Calculated properties

Formula & System & Theory & Remark & Mean energy change per antisite atom on segregation from a substitutional site in bulk RuAl (negative if bound) [eV] \\
\hline
Σ75 (3 -4 0)/(2 -11 10) asymmetric GB (52.2°) of CsCl-type RuAl with Ru occupying Al sites & lowest arrangement found, 5.99 antisite atoms per nm² & DFT-PBEsol & not checked against measurements & -0.81 \\